formula & system & functional & remark & NQCC C_Q for ¹⁷O [MHz] & EFG tensor asymmetry \\
\hline
a-InGaZnO$_{4}$ (low density, 5.24 g/cc) & O atom (bonded to 2 Ga and 2 Zn; to 1 Ga and 3 Zn without the defect; 2.21 Å from the defect) at an O vacancy (charge +2; the missing O was bonded to 1 In, 1 Ga and 1 Zn; nearest metals In at 1.8 Å, Zn at 2.1 Å, Ga at 2.5 Å, Zn at 2.8 Å and Zn at 3.1 Å) & DFT-r2SCAN & such values missed their lab check; a learned potential made the glass; includes a lasting rearrangement of the glass & 3.26 & 0.29 \\